DFT results

Sr3Ga4 (Cmcm) by r2SCAN => average partial charge on strontium by Bader partitioning 1.27 e, average partial charge on gallium by Bader partitioning -0.95 e
trigonal NaLiRuCl₆ (P3̄1c, no. 163) by r2SCAN => average partial charge on sodium by Bader partitioning 0.89 e, average partial charge on lithium by Bader partitioning 0.91 e, average partial charge on ruthenium by Bader partitioning 1.45 e, average partial charge on chlorine by Bader partitioning -0.54 e
orthorhombic Bi₂In₃S₇ (Cmc2₁, no. 36) by r²SCAN+rVV10 => average partial charge on bismuth by Bader partitioning 1.37 e, average partial charge on indium by Bader partitioning 1.29 e, average partial charge on sulfur by Bader partitioning -0.94 e
monoclinic C₁₆H₁₂CdN₆O₄ (C2/c, no. 15) by r²SCAN+rVV10 => average partial charge on cadmium by Bader partitioning 1.36 e, average partial charge on carbon by Bader partitioning 0.49 e, average partial charge on oxygen by Bader partitioning -1.25 e, average partial charge on nitrogen by Bader partitioning -0.99 e, average partial charge on hydrogen by Bader partitioning 0.15 e